Relaxed structures from a DFT study of Cr at the Σ3 (112)[1-10] symmetric tilt grain boundary in fcc Rh

They can include metastable forms and reference structures, such as a clean host or a free molecule. Learned potentials proposed many of the starting structures, and made any amorphous part.

A periodic cell (1 Cr and 127 Rh atoms, net moment 0.2 μB), relaxed in r2SCAN with the first 24 atoms held:
128
Lattice="5.3749 6.5829 0 -5.3749 6.5829 0 0 0 25.2378" pbc="T T T"
Rh 0.672 1.58 0.533
Rh -2.016 8.163 0.533
Rh 0.672 8.163 0.533
Rh 3.359 8.163 0.533
Rh -3.359 6.036 1.347
Rh -0.672 6.036 1.347
Rh 2.016 6.036 1.347
Rh 4.703 6.036 1.347
Rh -2.016 3.812 1.971
Rh 0.672 3.812 1.971
Rh -2.016 10.395 1.971
Rh 0.672 10.395 1.971
Rh -4.703 7.104 23.267
Rh -2.016 7.104 23.267
Rh 0.672 7.104 23.267
Rh 3.359 7.104 23.267
Rh -0.672 2.744 23.891
Rh 2.016 2.744 23.891
Rh -0.672 9.327 23.891
Rh 2.016 9.327 23.891
Rh -2.016 4.871 24.705
Rh 0.672 4.871 24.705
Rh 3.359 4.871 24.705
Rh 0.672 11.454 24.705
Rh -0.672 1.645 2.816
Rh -3.359 8.228 2.816
Rh -0.672 8.228 2.816
Rh 2.015 8.228 2.816
Rh -4.704 6.022 3.645
Rh -2.016 6.023 3.645
Rh 0.673 6.022 3.645
Rh 3.359 6.021 3.646
Rh -0.673 3.834 4.337
Rh 2.016 3.833 4.337
Rh -0.674 10.416 4.337
Rh 2.014 10.417 4.337
Rh 0.672 1.646 5.15
Rh -2.016 8.232 5.154
Rh 0.67 8.229 5.15
Rh 3.359 8.23 5.153
Rh -3.362 6.041 5.956
Rh -0.673 6.041 5.956
Rh 2.013 6.037 5.958
Rh 4.701 6.038 5.958
Rh -2.016 3.837 6.67
Rh 0.667 3.837 6.657
Rh -2.015 10.42 6.676
Rh 0.676 10.42 6.657
Rh -0.671 1.644 7.474
Rh -3.359 8.231 7.473
Rh -0.674 8.231 7.474
Rh 2.011 8.227 7.473
Rh -4.704 6.04 8.292
Rh -2.016 6.031 8.284
Rh 0.672 6.04 8.292
Rh 3.359 6.034 8.291
Rh -0.671 3.853 8.977
Rh 2.025 3.854 9.008
Rh -0.685 10.437 9.008
Rh 2.01 10.435 8.977
Rh 0.677 1.655 9.804
Rh 0.664 8.237 9.804
Rh 3.357 8.225 9.808
Rh -2.017 8.251 9.812
Rh -3.361 6.067 10.65
Rh -0.673 6.067 10.65
Rh 2.027 6.047 10.657
Rh 4.689 6.047 10.656
Rh -2.017 3.836 11.271
Rh 0.673 3.833 11.274
Cr -2.017 10.413 11.276
Rh 0.667 10.415 11.274
Rh -0.675 1.713 12.087
Rh -3.358 8.318 12.073
Rh -0.679 8.318 12.073
Rh 2.014 8.296 12.087
Rh -3.37 4.991 13.149
Rh -0.667 4.992 13.149
Rh 2.04 4.98 13.134
Rh -0.702 11.563 13.134
Rh -2.017 7.12 13.944
Rh -4.7 7.121 13.957
Rh 0.666 7.121 13.958
Rh 3.358 7.109 13.954
Rh -0.674 2.76 14.589
Rh 2.015 2.756 14.593
Rh -0.676 9.339 14.593
Rh 2.013 9.343 14.589
Rh -2.018 4.928 15.426
Rh 0.668 4.928 15.432
Rh 3.357 4.922 15.426
Rh 0.671 11.51 15.431
Rh -3.36 7.134 16.256
Rh -0.675 7.134 16.256
Rh 2.013 7.133 16.255
Rh 4.703 7.133 16.255
Rh -2.017 2.739 16.95
Rh 0.671 2.739 16.951
Rh -2.017 9.323 16.954
Rh 0.67 9.322 16.951
Rh -3.362 4.928 17.763
Rh -0.673 4.928 17.763
Rh 2.014 4.928 17.766
Rh -0.674 11.511 17.766
Rh -4.704 7.119 18.568
Rh -2.016 7.121 18.569
Rh 0.672 7.119 18.568
Rh 3.359 7.12 18.564
Rh -0.674 2.74 19.282
Rh 2.014 2.741 19.283
Rh -0.673 9.323 19.283
Rh 2.014 9.323 19.282
Rh -2.016 4.932 20.082
Rh 0.671 4.932 20.087
Rh 3.359 4.933 20.087
Rh 0.672 11.515 20.087
Rh -3.36 7.121 20.9
Rh -0.673 7.121 20.9
Rh 2.015 7.121 20.899
Rh 4.702 7.12 20.899
Rh -2.016 2.726 21.593
Rh 0.671 2.726 21.593
Rh -2.016 9.309 21.593
Rh 0.672 9.309 21.593
Rh -3.36 4.934 22.421
Rh -0.672 4.935 22.421
Rh 2.015 4.934 22.421
Rh -0.672 11.517 22.421

A periodic cell (1 Cr and 127 Rh atoms, net moment 0.2 μB), relaxed in r2SCAN with the first 24 atoms held:
128
Lattice="5.3749 6.5829 0 -5.3749 6.5829 0 0 0 25.2378" pbc="T T T"
Rh 0.672 1.58 0.533
Rh -2.016 8.163 0.533
Rh 0.672 8.163 0.533
Rh 3.359 8.163 0.533
Rh -3.359 6.036 1.347
Rh -0.672 6.036 1.347
Rh 2.016 6.036 1.347
Rh 4.703 6.036 1.347
Rh -2.016 3.812 1.971
Rh 0.672 3.812 1.971
Rh -2.016 10.395 1.971
Rh 0.672 10.395 1.971
Rh -4.703 7.104 23.267
Rh -2.016 7.104 23.267
Rh 0.672 7.104 23.267
Rh 3.359 7.104 23.267
Rh -0.672 2.744 23.891
Rh 2.016 2.744 23.891
Rh -0.672 9.327 23.891
Rh 2.016 9.327 23.891
Rh -2.016 4.871 24.705
Rh 0.672 4.871 24.705
Rh 3.359 4.871 24.705
Rh 0.672 11.454 24.705
Rh -0.672 1.645 2.816
Rh -3.359 8.228 2.815
Rh -0.673 8.228 2.815
Rh 2.015 8.227 2.816
Rh -4.702 6.021 3.646
Rh -2.016 6.024 3.648
Rh 0.67 6.021 3.646
Rh 3.359 6.023 3.648
Rh -0.674 3.835 4.334
Rh 2.014 3.833 4.338
Rh -0.673 10.416 4.338
Rh 2.015 10.418 4.335
Rh 0.668 1.647 5.142
Rh 0.674 8.23 5.142
Rh -2.016 8.229 5.154
Rh 3.358 8.229 5.152
Rh -3.359 6.041 5.96
Rh -0.676 6.04 5.96
Rh 2.011 6.038 5.96
Rh 4.704 6.039 5.96
Rh -2.016 3.825 6.664
Rh 0.671 3.836 6.667
Rh -2.016 10.413 6.671
Rh 0.673 10.419 6.667
Rh -0.671 1.645 7.473
Rh -3.352 8.227 7.491
Rh -0.683 8.227 7.491
Rh 2.01 8.228 7.473
Rh 3.359 6.04 8.293
Rh -4.695 6.051 8.286
Rh -2.016 6.065 8.314
Rh 0.663 6.051 8.286
Rh 2.021 3.839 8.977
Rh -0.673 3.856 8.973
Rh -0.681 10.421 8.977
Rh 2.013 10.439 8.973
Rh 0.69 1.647 9.806
Cr -2.017 8.233 9.819
Rh 0.65 8.23 9.807
Rh 3.357 8.231 9.806
Rh -3.355 6.078 10.644
Rh -0.68 6.078 10.643
Rh 2.01 6.066 10.65
Rh 4.705 6.067 10.65
Rh -2.018 10.415 11.244
Rh -2.018 3.839 11.262
Rh 0.676 3.83 11.268
Rh 0.663 10.413 11.268
Rh -0.673 1.717 12.086
Rh -3.354 8.313 12.076
Rh -0.681 8.312 12.076
Rh 2.012 8.3 12.086
Rh -3.362 4.991 13.146
Rh -0.675 4.991 13.146
Rh 2.014 4.987 13.15
Rh -0.678 11.569 13.15
Rh -2.017 7.121 13.946
Rh -4.705 7.116 13.955
Rh 0.67 7.116 13.955
Rh 3.357 7.114 13.954
Rh -0.674 2.759 14.589
Rh 2.013 2.759 14.596
Rh -0.675 9.341 14.597
Rh 2.013 9.341 14.589
Rh -2.018 4.929 15.43
Rh 0.668 4.926 15.432
Rh 3.357 4.927 15.432
Rh 0.671 11.509 15.431
Rh -3.361 7.136 16.253
Rh -0.675 7.136 16.253
Rh 2.013 7.135 16.255
Rh 4.702 7.135 16.255
Rh -2.017 2.74 16.952
Rh 0.67 2.74 16.953
Rh -2.018 9.323 16.957
Rh 0.67 9.323 16.953
Rh -3.361 4.93 17.764
Rh -0.674 4.93 17.765
Rh 2.013 4.93 17.766
Rh -0.673 11.512 17.766
Rh -4.704 7.121 18.567
Rh -2.017 7.12 18.568
Rh 0.671 7.121 18.567
Rh 3.358 7.121 18.567
Rh -0.674 2.741 19.283
Rh 2.014 2.741 19.284
Rh -0.673 9.324 19.284
Rh 2.014 9.324 19.284
Rh -2.016 4.933 20.086
Rh 0.671 4.933 20.087
Rh 3.358 4.933 20.087
Rh 0.671 11.516 20.087
Rh -3.36 7.121 20.9
Rh -0.672 7.121 20.9
Rh 2.015 7.121 20.899
Rh 4.702 7.121 20.899
Rh -2.016 2.727 21.594
Rh 0.671 2.727 21.594
Rh -2.016 9.31 21.593
Rh 0.672 9.309 21.594
Rh -3.36 4.935 22.421
Rh -0.672 4.935 22.422
Rh 2.015 4.935 22.421
Rh -0.672 11.518 22.422

A periodic cell (1 Cr and 127 Rh atoms, net moment 0.2 μB), relaxed in r2SCAN with the first 24 atoms held:
128
Lattice="5.3749 6.5829 0 -5.3749 6.5829 0 0 0 25.2378" pbc="T T T"
Rh 0.672 1.58 0.533
Rh -2.016 8.163 0.533
Rh 0.672 8.163 0.533
Rh 3.359 8.163 0.533
Rh -3.359 6.036 1.347
Rh -0.672 6.036 1.347
Rh 2.016 6.036 1.347
Rh 4.703 6.036 1.347
Rh -2.016 3.812 1.971
Rh 0.672 3.812 1.971
Rh -2.016 10.395 1.971
Rh 0.672 10.395 1.971
Rh -4.703 7.104 23.267
Rh -2.016 7.104 23.267
Rh 0.672 7.104 23.267
Rh 3.359 7.104 23.267
Rh -0.672 2.744 23.891
Rh 2.016 2.744 23.891
Rh -0.672 9.327 23.891
Rh 2.016 9.327 23.891
Rh -2.016 4.871 24.705
Rh 0.672 4.871 24.705
Rh 3.359 4.871 24.705
Rh 0.672 11.454 24.705
Rh -0.672 1.646 2.819
Rh -3.359 8.225 2.816
Rh -0.672 8.23 2.819
Rh 2.015 8.225 2.816
Rh -4.703 6.018 3.647
Rh -2.016 6.021 3.645
Rh 0.672 6.021 3.644
Rh 3.359 6.018 3.648
Rh -0.673 3.833 4.341
Rh 2.009 3.83 4.326
Rh -0.673 10.415 4.342
Rh 2.019 10.413 4.326
Rh 0.673 1.643 5.153
Rh -2.014 8.228 5.153
Rh 0.669 8.228 5.153
Rh 3.356 8.226 5.153
Rh -3.362 6.035 5.96
Rh -0.674 6.023 5.951
Rh 2.014 6.035 5.96
Rh 4.701 6.028 5.959
Rh -2.02 3.831 6.67
Rh 0.675 3.831 6.669
Rh -2.006 10.415 6.686
Rh 0.661 10.415 6.686
Rh -0.673 1.637 7.474
Rh -3.353 8.234 7.468
Rh -0.674 8.237 7.482
Rh 2.006 8.234 7.468
Rh -4.715 6.018 8.295
Rh -2.02 6.035 8.285
Rh 0.675 6.035 8.285
Rh 3.37 6.017 8.295
Rh -0.674 3.846 8.977
Rh 2.027 3.847 8.978
Cr -0.674 10.428 8.979
Rh 2 10.43 8.978
Rh 0.672 1.638 9.802
Rh -2.01 8.235 9.794
Rh 0.662 8.234 9.794
Rh 3.355 8.22 9.802
Rh -3.37 6.046 10.647
Rh 2.022 6.046 10.647
Rh -0.674 6.055 10.64
Rh 4.701 6.055 10.644
Rh -2.021 3.827 11.272
Rh 0.674 3.827 11.272
Rh -2.002 10.409 11.257
Rh 0.655 10.408 11.257
Rh -0.675 1.714 12.088
Rh -3.362 8.288 12.081
Rh -0.674 8.29 12.079
Rh 2.014 8.288 12.081
Rh -3.361 5.001 13.149
Rh -0.675 4.998 13.146
Rh 2.011 5.002 13.149
Rh -0.675 11.58 13.146
Rh -4.706 7.124 13.962
Rh -2.018 7.123 13.96
Rh 0.67 7.124 13.96
Rh 3.358 7.124 13.962
Rh -0.674 2.766 14.588
Rh 2.013 2.765 14.588
Rh -0.675 9.346 14.586
Rh 2.013 9.348 14.588
Rh -2.018 4.933 15.431
Rh 0.669 4.934 15.431
Rh 3.356 4.932 15.43
Rh 0.67 11.515 15.43
Rh -3.361 7.14 16.259
Rh -0.674 7.139 16.259
Rh 2.014 7.14 16.259
Rh 4.701 7.14 16.259
Rh -2.018 2.745 16.952
Rh 0.67 2.746 16.952
Rh -2.017 9.328 16.952
Rh 0.67 9.328 16.952
Rh -3.361 4.933 17.765
Rh -0.674 4.933 17.766
Rh 2.014 4.933 17.765
Rh -0.674 11.516 17.765
Rh -4.704 7.124 18.57
Rh -2.017 7.124 18.57
Rh 0.671 7.124 18.57
Rh 3.359 7.124 18.57
Rh -0.674 2.745 19.283
Rh 2.014 2.744 19.283
Rh -0.674 9.327 19.283
Rh 2.014 9.327 19.283
Rh -2.017 4.935 20.087
Rh 0.672 4.935 20.087
Rh 3.359 4.935 20.087
Rh 0.671 11.518 20.087
Rh -3.36 7.123 20.901
Rh -0.673 7.123 20.901
Rh 2.015 7.123 20.901
Rh 4.702 7.123 20.9
Rh -2.016 2.728 21.593
Rh 0.671 2.728 21.593
Rh -2.016 9.311 21.593
Rh 0.671 9.311 21.593
Rh -3.359 4.936 22.422
Rh -0.672 4.936 22.422
Rh 2.015 4.936 22.422
Rh -0.672 11.518 22.422

A periodic cell (1 Cr and 127 Rh atoms, net moment 0.4 μB), relaxed in r2SCAN with the first 24 atoms held:
128
Lattice="5.3749 6.5829 0 -5.3749 6.5829 0 0 0 25.2378" pbc="T T T"
Rh 0.672 1.58 0.533
Rh -2.016 8.163 0.533
Rh 0.672 8.163 0.533
Rh 3.359 8.163 0.533
Rh -3.359 6.036 1.347
Rh -0.672 6.036 1.347
Rh 2.016 6.036 1.347
Rh 4.703 6.036 1.347
Rh -2.016 3.812 1.971
Rh 0.672 3.812 1.971
Rh -2.016 10.395 1.971
Rh 0.672 10.395 1.971
Rh -4.703 7.104 23.267
Rh -2.016 7.104 23.267
Rh 0.672 7.104 23.267
Rh 3.359 7.104 23.267
Rh -0.672 2.744 23.891
Rh 2.016 2.744 23.891
Rh -0.672 9.327 23.891
Rh 2.016 9.327 23.891
Rh -2.016 4.871 24.705
Rh 0.672 4.871 24.705
Rh 3.359 4.871 24.705
Rh 0.672 11.454 24.705
Rh -0.672 1.644 2.819
Rh -3.36 8.226 2.816
Rh -0.672 8.226 2.815
Rh 2.016 8.226 2.816
Rh -4.704 6.019 3.646
Rh -2.015 6.019 3.645
Rh 0.671 6.019 3.645
Rh 3.36 6.019 3.647
Rh -0.673 3.831 4.337
Rh 2.015 3.831 4.335
Rh -0.673 10.412 4.336
Rh 2.014 10.414 4.335
Rh -2.015 8.226 5.149
Rh 0.67 8.226 5.15
Rh 0.673 1.642 5.152
Rh 3.357 8.225 5.151
Rh -3.36 6.033 5.957
Rh -0.674 6.036 5.958
Rh 2.013 6.032 5.957
Rh 4.701 6.034 5.96
Rh -2.016 3.831 6.665
Rh 0.673 3.831 6.665
Rh -2.015 10.412 6.671
Rh 0.671 10.411 6.671
Rh -0.673 1.639 7.471
Rh -3.365 8.222 7.464
Rh -0.673 8.222 7.475
Rh 2.018 8.222 7.464
Rh -4.7 6.035 8.29
Rh -2.012 6.036 8.292
Rh 0.668 6.036 8.292
Rh 3.356 6.034 8.29
Rh -0.673 3.832 8.969
Rh 2.015 3.845 8.979
Rh -0.673 10.423 8.985
Rh 2.013 10.428 8.979
Rh 0.674 1.642 9.807
Rh -2.008 8.219 9.825
Rh 0.662 8.219 9.825
Rh 3.354 8.225 9.808
Rh -3.352 6.072 10.652
Rh -0.673 6.068 10.657
Rh 2.006 6.071 10.652
Rh 4.702 6.055 10.651
Rh -2.018 3.834 11.27
Rh 0.671 3.833 11.271
Rh -2.005 10.402 11.278
Rh 0.658 10.402 11.277
Rh -0.674 1.71 12.088
Rh -3.357 8.297 12.087
Cr -0.673 8.293 12.111
Rh 2.009 8.297 12.088
Rh -3.366 4.999 13.15
Rh -0.675 5.004 13.147
Rh 2.016 4.999 13.149
Rh -0.675 11.582 13.155
Rh -2.012 7.135 13.936
Rh 0.666 7.134 13.936
Rh -4.699 7.125 13.962
Rh 3.352 7.125 13.962
Rh -0.674 2.768 14.586
Rh 2.015 2.769 14.588
Rh -0.674 9.357 14.595
Rh 2.012 9.352 14.587
Rh -2.015 4.938 15.431
Rh 0.667 4.938 15.431
Rh 3.356 4.935 15.436
Rh 0.671 11.518 15.436
Rh -0.673 7.149 16.247
Rh -3.36 7.144 16.265
Rh 2.013 7.144 16.265
Rh 4.701 7.142 16.258
Rh -2.017 2.748 16.95
Rh 0.67 2.748 16.95
Rh -2.02 9.328 16.959
Rh 0.673 9.327 16.959
Rh -3.359 4.936 17.767
Rh -0.674 4.938 17.764
Rh 2.012 4.936 17.767
Rh -0.673 11.518 17.768
Rh -4.703 7.128 18.568
Rh -2.014 7.127 18.57
Rh 0.669 7.127 18.571
Rh 3.358 7.128 18.568
Rh -0.673 2.747 19.283
Rh 2.013 2.747 19.285
Rh -0.673 9.329 19.286
Rh 2.015 9.33 19.285
Rh -2.016 4.937 20.087
Rh 0.671 4.937 20.087
Rh 3.358 4.937 20.087
Rh 0.671 11.52 20.087
Rh -3.36 7.124 20.901
Rh -0.672 7.124 20.902
Rh 2.015 7.124 20.901
Rh 4.702 7.125 20.896
Rh -2.016 2.729 21.594
Rh 0.671 2.729 21.594
Rh -2.016 9.313 21.594
Rh 0.672 9.312 21.594
Rh -3.36 4.936 22.422
Rh -0.672 4.936 22.422
Rh 2.016 4.936 22.422
Rh -0.672 11.52 22.421

A periodic cell (1 Cr and 127 Rh atoms, net moment 0.5 μB), relaxed in r2SCAN with the first 24 atoms held:
128
Lattice="5.3749 6.5829 0 -5.3749 6.5829 0 0 0 25.2378" pbc="T T T"
Rh 0.672 1.58 0.533
Rh -2.016 8.163 0.533
Rh 0.672 8.163 0.533
Rh 3.359 8.163 0.533
Rh -3.359 6.036 1.347
Rh -0.672 6.036 1.347
Rh 2.016 6.036 1.347
Rh 4.703 6.036 1.347
Rh -2.016 3.812 1.971
Rh 0.672 3.812 1.971
Rh -2.016 10.395 1.971
Rh 0.672 10.395 1.971
Rh -4.703 7.104 23.267
Rh -2.016 7.104 23.267
Rh 0.672 7.104 23.267
Rh 3.359 7.104 23.267
Rh -0.672 2.744 23.891
Rh 2.016 2.744 23.891
Rh -0.672 9.327 23.891
Rh 2.016 9.327 23.891
Rh -2.016 4.871 24.705
Rh 0.672 4.871 24.705
Rh 3.359 4.871 24.705
Rh 0.672 11.454 24.705
Rh -0.672 1.645 2.815
Rh -3.36 8.23 2.815
Rh -0.672 8.229 2.814
Rh 2.017 8.229 2.815
Rh -4.704 6.024 3.642
Rh -2.016 6.023 3.644
Rh 0.672 6.024 3.644
Rh 3.36 6.024 3.642
Rh -0.673 3.834 4.337
Rh 2.015 3.835 4.334
Rh -0.673 10.42 4.336
Rh 2.014 10.417 4.334
Rh -2.016 8.233 5.148
Rh 0.671 8.234 5.148
Rh 0.671 1.648 5.152
Rh 3.359 8.231 5.152
Rh -3.355 6.042 5.941
Rh 2.007 6.042 5.941
Rh -0.673 6.044 5.955
Rh 4.701 6.042 5.956
Rh -2.017 3.839 6.666
Rh 0.673 3.839 6.666
Rh -2.014 10.424 6.664
Rh 0.67 10.424 6.664
Rh -0.673 1.644 7.478
Rh -3.361 8.232 7.473
Rh -0.673 8.226 7.47
Rh 2.015 8.232 7.474
Rh -4.711 6.048 8.29
Rh -2.019 6.049 8.282
Rh 0.674 6.049 8.283
Rh 3.367 6.048 8.29
Rh -0.674 3.86 8.973
Rh 2.023 3.869 8.968
Rh -0.673 10.454 8.978
Rh 2.005 10.452 8.968
Rh 0.664 1.637 9.813
Rh -2.02 8.237 9.806
Rh 0.673 8.238 9.806
Rh 3.364 8.22 9.813
Rh -3.371 6.061 10.637
Rh 2.024 6.061 10.637
Rh -0.673 6.071 10.655
Cr 4.701 6.094 10.693
Rh -2.023 3.842 11.26
Rh 0.676 3.842 11.26
Rh -2.014 10.436 11.26
Rh 0.666 10.435 11.26
Rh -0.674 1.74 12.096
Rh -3.37 8.294 12.09
Rh -0.674 8.307 12.085
Rh 2.021 8.294 12.09
Rh -3.367 4.983 13.152
Rh -0.675 4.981 13.151
Rh 2.017 4.983 13.153
Rh -0.675 11.55 13.168
Rh -4.705 7.107 13.953
Rh -2.016 7.112 13.955
Rh 0.668 7.112 13.955
Rh 3.358 7.107 13.953
Rh -0.674 2.751 14.605
Rh 2.013 2.752 14.596
Rh -0.674 9.326 14.607
Rh 2.013 9.335 14.596
Rh -2.019 4.922 15.433
Rh 0.67 4.922 15.433
Rh 3.356 4.921 15.44
Rh 0.67 11.503 15.44
Rh -3.361 7.13 16.258
Rh -0.674 7.128 16.259
Rh 2.014 7.13 16.258
Rh 4.701 7.13 16.254
Rh -2.018 2.736 16.958
Rh 0.671 2.735 16.958
Rh -2.017 9.317 16.96
Rh 0.671 9.318 16.96
Rh -3.36 4.926 17.77
Rh -0.674 4.926 17.768
Rh 2.013 4.926 17.77
Rh -0.674 11.508 17.77
Rh -4.704 7.117 18.57
Rh -2.016 7.117 18.571
Rh 0.671 7.117 18.571
Rh 3.358 7.117 18.569
Rh -0.673 2.737 19.286
Rh 2.013 2.738 19.287
Rh -0.673 9.32 19.287
Rh 2.015 9.32 19.287
Rh -2.016 4.93 20.089
Rh 0.671 4.93 20.089
Rh 3.358 4.931 20.089
Rh 0.671 11.513 20.09
Rh -3.36 7.119 20.901
Rh -0.672 7.12 20.901
Rh 2.015 7.119 20.901
Rh 4.702 7.119 20.901
Rh -2.016 2.725 21.595
Rh 0.671 2.724 21.595
Rh -2.016 9.307 21.595
Rh 0.671 9.308 21.595
Rh -3.359 4.934 22.423
Rh -0.672 4.934 22.423
Rh 2.015 4.933 22.423
Rh -0.672 11.517 22.423

A periodic cell (1 Cr and 128 Rh atoms), relaxed in r2SCAN with the first 24 atoms held:
129
Lattice="5.3749 6.5829 0 -5.3749 6.5829 0 0 0 25.2378" pbc="T T T"
Rh 0.672 1.58 0.533
Rh -2.016 8.163 0.533
Rh 0.672 8.163 0.533
Rh 3.359 8.163 0.533
Rh -3.359 6.036 1.347
Rh -0.672 6.036 1.347
Rh 2.016 6.036 1.347
Rh 4.703 6.036 1.347
Rh -2.016 3.812 1.971
Rh 0.672 3.812 1.971
Rh -2.016 10.395 1.971
Rh 0.672 10.395 1.971
Rh -4.703 7.104 23.267
Rh -2.016 7.104 23.267
Rh 0.672 7.104 23.267
Rh 3.359 7.104 23.267
Rh -0.672 2.744 23.891
Rh 2.016 2.744 23.891
Rh -0.672 9.327 23.891
Rh 2.016 9.327 23.891
Rh -2.016 4.871 24.705
Rh 0.672 4.871 24.705
Rh 3.359 4.871 24.705
Rh 0.672 11.454 24.705
Rh -0.672 1.644 2.803
Rh -3.36 8.228 2.805
Rh -0.671 8.228 2.804
Rh 2.016 8.227 2.803
Rh -4.703 6.021 3.628
Rh -2.015 6.022 3.626
Rh 0.672 6.021 3.628
Rh 3.359 6.019 3.629
Rh -0.674 3.833 4.312
Rh 2.014 3.833 4.316
Rh -0.673 10.415 4.316
Rh 2.016 10.416 4.313
Rh 0.67 1.646 5.125
Rh -2.016 8.229 5.127
Rh 0.673 8.229 5.124
Rh 3.359 8.228 5.123
Rh -3.359 6.038 5.921
Rh -0.675 6.038 5.921
Rh 2.013 6.038 5.924
Rh 4.703 6.038 5.925
Rh -2.016 3.835 6.635
Rh 0.661 3.836 6.625
Rh -2.016 10.42 6.632
Rh 0.681 10.419 6.625
Rh -0.679 1.644 7.434
Rh -3.364 8.226 7.431
Rh -0.67 8.226 7.431
Rh 2.02 8.227 7.433
Rh -4.7 6.038 8.235
Rh -2.015 6.035 8.239
Rh 0.669 6.038 8.235
Rh 3.359 6.04 8.239
Rh -0.679 3.846 8.941
Rh 1.993 3.841 8.913
Rh -0.651 10.425 8.913
Rh 2.02 10.43 8.941
Rh 0.672 1.65 9.749
Rh -2.018 8.221 9.741
Rh 0.667 8.233 9.748
Rh 3.357 8.237 9.768
Rh -3.348 6.038 10.588
Rh -0.686 6.037 10.588
Rh 1.992 6.086 10.565
Rh 4.723 6.086 10.564
Rh -2.018 10.52 11.114
Rh 0.653 3.828 11.232
Rh 0.688 10.411 11.232
Rh -2.018 3.833 11.269
Rh -3.43 8.221 12.031
Rh -0.604 8.22 12.028
Rh -0.673 1.696 12.071
Rh 2.013 8.279 12.071
Rh 1.974 5.101 13.044
Rh -0.636 11.688 13.041
Rh -3.366 5.038 13.142
Rh -0.671 5.036 13.143
Cr -2.011 9.72 13.282
Rh -4.731 7.135 14.005
Rh 0.696 7.136 14.005
Rh -2.017 7.171 13.979
Rh 3.357 7.163 13.985
Rh -0.709 2.802 14.59
Rh 2.049 9.385 14.589
Rh 1.82 2.704 14.785
Rh -0.478 9.286 14.79
Rh 3.358 4.939 15.415
Rh -2.017 4.954 15.447
Rh 0.649 4.958 15.465
Rh 0.693 11.541 15.465
Rh -3.363 7.151 16.316
Rh -0.67 7.151 16.316
Rh 2.022 7.155 16.286
Rh 4.693 7.155 16.286
Rh -2.016 2.762 16.998
Rh -2.017 9.349 17.008
Rh 0.637 2.772 17.076
Rh 0.706 9.355 17.079
Rh 2.019 4.947 17.777
Rh -3.355 4.951 17.794
Rh -0.677 4.951 17.795
Rh -0.678 11.53 17.776
Rh -4.71 7.133 18.603
Rh -2.015 7.136 18.606
Rh 0.679 7.133 18.604
Rh 3.359 7.138 18.595
Rh -0.688 2.75 19.346
Rh 2.012 2.757 19.323
Rh -0.671 9.34 19.324
Rh 2.03 9.333 19.347
Rh -2.015 4.946 20.108
Rh 0.674 4.943 20.105
Rh 3.359 4.944 20.104
Rh 0.67 11.526 20.104
Rh -3.36 7.129 20.919
Rh -0.672 7.129 20.92
Rh 2.017 7.126 20.922
Rh 4.702 7.126 20.921
Rh -2.016 2.732 21.621
Rh 0.673 2.733 21.616
Rh -2.016 9.316 21.609
Rh 0.67 9.316 21.617
Rh -3.361 4.941 22.433
Rh -0.67 4.941 22.433
Rh 2.016 4.939 22.432
Rh -0.673 11.523 22.432
